First-principles data

HSE06 predicts that Y8As3PS3 [R-3m] has a DOS near E_F (about ±0.4 eV) of 0.315 states/eV per atom.
PBEsol gives a nanosheet of InBi3Sb2Te9 (remark: doubtful) an EA of 4.54 eV.
MACE-MPA-0 (machine-learned potential) predicts that a (10-10) slab of Al3TiHf2 [P63/mmc] (d_slab = 4.6 Å) has a surface formation energy of 1.57 J/m².
MACE-MPA-0 (machine-learned potential) gives Au3Sn3Bi2Sb [P1] a G_Hill of 8.54 GPa, a VRH-averaged elastic modulus E of 24.19 GPa, a highest phonon frequency at q = 0 for the cell used in the calculation of 136.8 1/cm, a mixing enthalpy with respect to R3 AuSnSb and R3 AuSnBi of 0.626 meV atom⁻¹, a ν_VRH of 0.416 and an isotropic aggregate V_P of 2.427 km s⁻¹.
LDA gives the (100) surface of Mg6AgAl [I4/mmm] (11.2 Å film) a DOS near E_F (about ±0.2 eV) of 0.438 states/eV per atom.
vdW-DF3-opt1 predicts that neutral N in an interstitial position in Pt14MoNb [P4/mmm] (cell size N_atoms = 32) has a DOS near E_F (about ±0.4 eV) of 0.844 states/eV per atom.
EAM (force field) gives a (11-20) slab of CoFe6 [R-3] (d_slab = 5.2 Å) a surface formation energy of 1.69 J/m².
r2SCAN predicts that a (10-10) slab of CoIrTa [P63/mmc] (d_slab = 11.0 Å) has a ⟨d_NN⟩ of 2.431 angstrom, a film thickness measured between the outermost atomic centers of 9.452 angstrom and a shortest interatomic contact of 2.253 angstrom.
PBEsol predicts that Bi substituting for Sb in Cu5Sb [C2/m] (1 in 6) has an energy of substitution of 0.76 eV.
HSE06 gives a (110) slab of RhNaRb2F6 [Fm-3m] (d_slab = 6.0 Å) a calculated minimum vertical band gap of 4.343 eV.
PBEsol gives Pd3ErS4 [Pm-3n] a DOS near E_F (about ±0.4 eV) of 0.868 states/eV per atom, a spin polarization near E_F of -74.46 % and a largest on-site spin moment of 2.508 μB.
SevenNet-l3i5 (machine-learned potential) gives Ru2ScLiO6 [Pmc21] a volume per atom of 10.4 Å3/atom.
HSE06 gives a (110) slab of Ag4Pd5Pt [P4/mmm] (d_slab = 3.9 Å) a work function Φ of 4.74 eV.
HSE06 gives a (10-10) slab of thorium nitride fluoride [R-3m] (d_slab = 5.7 Å) an ionization energy of 4.49 eV.
r2SCAN predicts that the (110) surface of CaAgGe2 [Pnma] (9.2 Å film) (remark: doubtful) has a DOS near E_F (about ±0.2 eV) of 0.300 states/eV per atom.
r²SCAN+rVV10 gives Fe-site Zn in strontium iron niobate [Fm-3m] (sublattice concentration 1/4) (remark: not the ground state) a cell spin magnetic moment of 14 μB and a largest on-site spin moment of 3.856 μB.